Calculated properties

compound, symmetry, method, result
Hf2ZrNi4As4, Pm, DFT (r2SCAN), "electrons per atom (filled shells, Hf 5d) 3.2; band centre from the Fermi level (filled shells, Hf 5d) -3.34 eV; electrons per atom (filled shells, Zr 4d) 3.2; band centre from the Fermi level (filled shells, Zr 4d) -3.13 eV; electrons per atom (filled shells, Ni 3d) 8.9; band centre from the Fermi level (filled shells, Ni 3d) -2.31 eV"
rhombohedral Sc₂CBr₂, "R3̄m, #166", r2SCAN+rVV10, electron mass (in the ab plane) 0.45 m_e; electron mass (along c) 8.7 m_e
cubic ScTl₂LiCl₆, "Fm3̄m, #225", r2SCAN+rVV10, distance to the next valence band 0.00 eV
tetragonal ZnZr₂Y, "P4mm, #99", DFT (r2SCAN), volume 23 Å³ per atom